crystal; symmetry; method; result
Ag4GeO4; P-1; r2SCAN shifted to the HSE06 gap; "index of refraction at 43° to the a-axis for a wavelength of 589 nm 2.48; principal refractive index at 589 nm (23° from b) 2.49; refractive index at 40° from [001] at a wavelength of 589 nm 2.57"
PtNi2Rb2S4; No. 69; r2SCAN shifted to the HSE06 gap; "RI at 589 nm (along a) 2.71; refractive index at 589 nm for light polarized along b 2.75; index of refraction along c at a wavelength of 589 nm 2.71"
C5H9N2O8Tb; No. 20; r2SCAN+rVV10 shifted to the HSE06 gap; "RI at 589 nm (along a) 1.61; refractive index at 589 nm for light polarized along b 1.63; index of refraction along c at a wavelength of 589 nm 1.57"
K3ZnNi2F9; P-3m1; r2SCAN+U shifted to the HSE06 gap; "refractive index perpendicular to the c axis at 589 nm 1.51; index of refraction along c at a wavelength of 589 nm 1.52"